We ran r2SCAN meta-GGA on the Fe2Co3(105) surface in I4/mmm and found that its surface energy is 2.67 J/m2.

We ran r2SCAN+rVV10 on the Zn2AsI(102) surface in I-42d and found that its surface energy is 0.52 J/m2.

We ran r2SCAN meta-GGA on the TiMo5(20-1) surface in C2/m and found that its surface energy is 2.91 J/m2.

When the ZrSiO4(100) surface in I41/amd is calculated with r2SCAN meta-GGA, the surface energy is 1.08 J/m2.

We ran DFT (PBEsol) on the (11-22) surface of Ti3V2Ge3 in P63/mcm and found that its surface energy is 2.24 J/m2.

We ran r2SCAN meta-GGA on the (013) surface of VPd2 in Immm and found that its surface energy is 1.83 J/m2.

When the (001) surface of Zr2Nb2C3 in C2/m is calculated with r2SCAN meta-GGA, the surface energy is 2.32 J/m2.

We ran r2SCAN meta-GGA on the La2ZnO4(111) surface in Cmce and found that its surface energy is 0.92 J/m2.

We ran r2SCAN meta-GGA on the Ba5Nb4O15(01-12) surface in P-3m1 and found that its surface energy is 0.88 J/m2.

We ran r2SCAN meta-GGA on the BaSeO4(211) surface in Pnma (remark: perhaps lowered by a distortion) and found that its surface energy is 0.45 J/m2.

When the CuBe2GaS4(101) surface in I-42m is calculated with r2SCAN meta-GGA, the surface energy is 0.71 J/m2.

When the Ti8W7(111) surface in P42/mnm is calculated with r2SCAN meta-GGA, the surface energy is 2.54 J/m2.

We ran r2SCAN meta-GGA on the α-BiNbO4(121) surface and found that its surface energy is 0.72 J/m2.

When the (130) surface of Hf2ZnN in Cmcm is calculated with r2SCAN meta-GGA, the surface energy is 1.95 J/m2.

When the BaIrGa6(100) surface in P4/mmm is calculated with r2SCAN meta-GGA, the surface energy is 0.93 J/m2.

When the zinc-blende GeSi(211) surface is calculated with r2SCAN meta-GGA (remark: may be polar), the surface energy is 1.40 J/m2.